First-principles data

At the GW (G₀W₀@PBE) level, SiGe (P3m1) shows a calculated lowest direct band-gap energy E_dir of 1.172 eV.
At the vdW-DF-C09 level, Au3Cd (Pm-3m) shows a DOS within ~0.2 eV of EF of 0.298 states/eV per atom.
At the DFT-PBEsol level, NaCoO2 (R3m) shows a mass per unit volume of 5.028 g/cc, an average nearest-neighbour interatomic distance of 2.019 Å, an a-axis length of 2.873 Å, a lattice parameter c of 15.79 Å and a shortest Co nearest-neighbor distance of 1.921 Å.
According to DFT-r2SCAN, Mo (Im-3m) (at 1.5 GPa) has an a-axis length of 3.148 Å, a mass per unit volume of 10.22 g/cc, an average nearest-neighbour interatomic distance of 2.726 Å, a shortest Mo nearest-neighbour distance of 2.726 Å, a largest Mo–ligand distance in the first coordination shell of 2.726 Å and a volume change of -0.540 %. In experiments on Mo (Im-3m) at ambient pressure, the density is 10220 kg/m³ (>99% pure). In experiments on Mo (bcc, Im-3m) at ambient pressure, a = 3.14 Å (293 K).